Calculated properties

MS2 gives RhHf (Pm-3m) a site-resolved spin magnetic moment of Rh of 0.00 μB.